At the HSE06 level, a (110)-oriented intermetallic Sc2TiZn3 surface (P4/mmm, No. 123) (6.9 Å thick film) (remark: doubtful: it includes the strain energy of another functional's geometry) shows a specific surface energy of 1.57 J/m^2. At the PBEsol level, the (010) surface of AgMnO4 (P21/c) (4.2 Å film) shows an electron affinity (EA) of 5.43 eV. At the r²SCAN level, a neutral Pd-site vacancy (VPd) in intermetallic HfFePdAl (I-4m2, No. 119) (32-atom host supercell, chemical potentials taken from the elemental phases) (remark: doubtful: the run may have ended in a false, metastable or unconverged electronic or spin state) shows a defect formation energy of 2.20 eV. At the r²SCAN level, P substituting for Se (PSe) (site 2 of 3) in Ba2 Ge1 Se4 (P21/m, No. 11) (1 in every 16 substituted) shows a ΔE_sub of 2.32 eV. According to HSE06, a neutral Al-site vacancy (VAl) in titanium aluminum carbide (Ti3AlC) (Cmcm, No. 63) (30-atom host supercell) has a N(E) within ~0.4 eV of E_F of 0.498 states/eV per atom. At the TM level, Bi substituting for Sn (BiSn) (site 3 of 3) in Nb1 S7 Se1 Sn3 (P3m1, No. 156) (1 in every 9 substituted) (remark: doubtful: it includes the strain energy of another functional's geometry) shows a ΔE_sub of 1.53 eV. At the HISS level, YScCu2 (P4/mmm) shows a calculated E_gap of 0.00 eV. At the HSE06 level, the (11-20) surface of LaScNi2Ga2 (P-3m1) (8.5 Å film) shows a N(E) within ~0.2 eV of E_F of 0.694 states/eV per atom.